Calculated properties

When an Al-for-Ti substitution adjacent to interstitial H in rutile titanium dioxide (space group P4_2/mnm, no. 136) (charge -1, spin 1/2, about C1 symmetry, nucleus: O with 3 Ti at 1.87 to 2.03 Å, 2.03 Å from the atom with the most spin, the lower in isotropic coupling's size of 2 such) is calculated with r²SCAN on HSE06 geometries (remark: the sign means little, as η is near 1), the quadrupole coupling eQVzz/h of ¹⁷O is 1.23 MHz.

When a Nb-for-Zr substitution in m-zirconia (charge 0, spin 1/2, about C1 symmetry, nucleus: O with 1 Nb at 2.00 Å and 2 Zr at 2.10 to 2.15 Å, 2.0 Å from the atom with the most spin) is calculated with DD-PBE0 on HSE06 geometries (remark: the sign means little, as η is near 1), the quadrupole coupling eQVzz/h of ¹⁷O is 1.47 MHz.

We ran r²SCAN on HSE06 geometries on a F-for-O substitution adjacent to interstitial H in θ-alumina (space group C2/m, no. 12) (charge +1, spin 1/2, on the O site with 3 Al at a mean 1.83 Å, about C1 symmetry, nucleus: O with 3 Al at 1.77 to 1.87 Å, 2.28 Å from the atom with the most spin) (remark: this charge is never the stable one) and found that its quadrupole coupling eQVzz/h of ¹⁷O is 3.14 MHz and its net spin on the atom (in its Voronoi cell) is 0.036 electrons.

We ran r²SCAN on HSE06 geometries on Al on Hf's site next to Si on Hf's site in HfO2 (space group Pca21) (charge 0, spin 1/2, about C1 symmetry, nucleus: O with 1 Al at 1.95 Å and 2 Hf at 2.25 to 2.41 Å, with the most spin) (remark: a lower, rearranged state exists; the electron may be partly the host's own) and found that its quadrupole coupling eQVzz/h of ¹⁷O is -10.6 MHz and its net spin on the atom (in its Voronoi cell) is 0.696 electrons.

We ran r²SCAN on HSE06 geometries on a Sc-for-Hf substitution in ordered Hf0.5Zr0.5O2 (space group Pc, no. 7) (polar orthorhombic phase, Hf and Zr in alternate (001) planes, charge +1, spin 1, about C1 symmetry, nucleus: O with 1 Hf at 2.03 Å, 1 Sc at 2.14 Å and 1 Zr at 2.15 Å, 2.65 Å from the atom with the most spin) (remark: a lower, rearranged state exists) and found that its quadrupole coupling eQVzz/h of ¹⁷O is -1.13 MHz and its net spin on the atom (in its Voronoi cell) is 0.105 electrons.

We ran r²SCAN on HSE06 geometries on a Ga-for-In substitution adjacent to a N-for-O substitution in bixbyite indium oxide (charge +2, spin 1/2, on the In site with 6 O at a mean 2.19 Å, about C1 symmetry, nucleus: O with 1 Ga at 2.05 Å and 3 In at 2.16 to 2.20 Å, 2.92 Å from the atom with the most spin) and found that its quadrupole coupling eQVzz/h of ¹⁷O is -1.49 MHz and its net spin on the atom (in its Voronoi cell) is 0.022 electrons.

We ran r²SCAN on HSE06 geometries on a Hf-for-Si substitution adjacent to a Sn-for-Si substitution in alpha-quartz silica (space group P3_221, no. 154) (charge +1, spin 1/2, about C1 symmetry, nucleus: O with 1 Si at 1.62 Å and 1 Hf at 1.92 Å, 2.56 Å from the atom with the most spin) and found that its quadrupole coupling eQVzz/h of ¹⁷O is -2.50 MHz and its net spin on the atom (in its Voronoi cell) is 0.061 electrons.

When an As-for-Ge substitution adjacent to a Si-for-Ge substitution in rutile germanium dioxide (charge 0, spin 1/2, about C2v symmetry, nucleus: O with 2 Ge at 1.87 to 1.90 Å and 1 As at 1.95 Å, 1.95 Å from the atom with the most spin, mean of 2 alike) is calculated with r²SCAN on HSE06 geometries (remark: this charge is never the stable one), the quadrupole coupling eQVzz/h of ¹⁷O is 8.29 MHz and the net spin on the atom (in its Voronoi cell) is 0.091 electrons.

When a Li-for-Mg substitution adjacent to the Mg vacancy in periclase (magnesium oxide) (charge 0, spin 1/2, about C2v symmetry, nucleus: O with 1 O at 1.33 Å, 1 Li at 2.07 Å and 2 Mg at 2.32 Å, with the most spin, mean of 2 alike) is calculated with PBEsol on HSE06 geometries (remark: the sign means little, as η is near 1), the quadrupole coupling eQVzz/h of ¹⁷O is 14.0 MHz.

When the Ga vacancy in beta-gallium oxide (space group C2/m, no. 12) (charge +1, spin 1, on the Ga site with 4 O at a mean 1.84 Å, about C1 symmetry, nucleus: O with 1 O at 1.31 Å and 1 Ga at 2.17 Å, 6.62 Å from the atom with the most spin) is calculated with r²SCAN on HSE06 geometries (remark: a lower, rearranged state exists; the state is in doubt), the quadrupole coupling eQVzz/h of ¹⁷O is 15.5 MHz and the net spin on the atom (in its Voronoi cell) is 0.561 electrons.

When a Zn-for-Y substitution in C-type yttrium oxide (charge 0, spin 1/2, on the Y site with 6 O at a mean 2.28 Å, about C1 symmetry, nucleus: O with 4 Y at 2.26 to 2.37 Å, 2.79 Å from the atom with the most spin) is calculated with DD-PBE0 on HSE06 geometries (remark: a lower, rearranged state exists; the sign means little, as η is near 1), the quadrupole coupling eQVzz/h of ¹⁷O is 1.07 MHz.